Computed values

At the hybrid DFT (HSE06) level, an O vacancy defect paired with a substitutional Lu impurity at the Hf site (Vac_O–Lu_Hf) in monoclinic HfO2 (P21/c, monoclinic) (charge 0, spin 1/2, on the O site with 3 Hf at a mean 2.08 Å, about C1 symmetry, nucleus: Lu with 6 O at 2.13 to 2.27 Å, part of the defect, 4.05 Å from the atom with the most spin) (remark: the isotropic part lacks core polarization) shows an isotropic ¹⁷⁵Lu hyperfine coupling a of 288 MHz and an anisotropic ¹⁷⁵Lu hyperfine constant b (A∥ = a + 2b) of 23.9 MHz.